Within PET-OMat-S (machine-learned potential), Co2Ni3 (R-3m) is found to have a mean atomic volume of 10.8 Å^3/atom.

Within HSE, the (0001) surface of Sr3MnN3 (P63/m) (10.4 Å film) is found to have a total magnetic moment per atom of 0.14 μB per atom.

BiSbP₂S₂ (P1) was studied in r2SCAN+D3(BJ), where its mean atomic volume equals 26.7 Å^3/atom.

Within HSEsol, a (110)-oriented film of Mo₄W₃Nb₄ (film thickness ~9 Å, plane indexed on the ordered lattice, Co replacing the outermost W atoms) is found to have a total magnetic moment per atom of 0.14 μB per atom.

A freestanding sheet of PtSnVSe₆ (Cm) (1-layer slab) was studied in rVV10, where its energy of cleavage equals 0.47 J m⁻².

Within PBEsol0, a neutral Sb-on-Zn antisite defect in ZnSr₂NSb (P2₁/m) (supercell size: 30 atoms) is found to have a calculated widest band gap in the vicinity of the Fermi level of 1.066 eV, a calculated E_LUMO − E_HOMO of 1.066 eV, a M_tot per cell of 1 Bohr magnetons and a largest atomic spin magnetic moment of 0.163 Bohr magnetons.

A neutral Nb-on-Ti antisite defect (site 3 of 3) in Al₂NbTi₃C₂ (P3m1) (vs. pure elements, 32 atoms/cell) was studied in PET-OMat-S (machine-learned potential), where its E_form equals 0.36 eV.

Within r²SCAN, Pb₃BeS₄ (P-43m) is found to have a calculated density of 5.461 g/cm³, a mean nearest-neighbour (NN) spacing of 2.427 Å, an a of 6.134 Å and an average bond length from Pb to its 4 closest atoms of 2.855 Å.

CaB4 (Pnma) was studied in r²SCAN, where its mean atomic volume equals 9.9 Å^3/atom.

The (001) facet of TlCl (Fm-3m) (19.0 Å thick layer) was studied in HSE, where its mean nearest-neighbour (NN) spacing equals 3.040 Å, its slab thickness between the outermost nuclei equals 16.33 Å and its minimum nearest-neighbour distance equals 3.014 Å.

Within HISS, the (100) surface of AgSbS2 (Pnma) (6.2 Å film) is found to have an ionization potential (IP) of 6.33 eV.

A neutral Ru-on-W antisite defect in RuWNbTi (Pmmm) (vs. pure elements, 32 atoms/cell) was studied in mBEEF (remark: doubtful: it includes the strain energy of another functional's geometry), where its E_form equals -1.25 eV.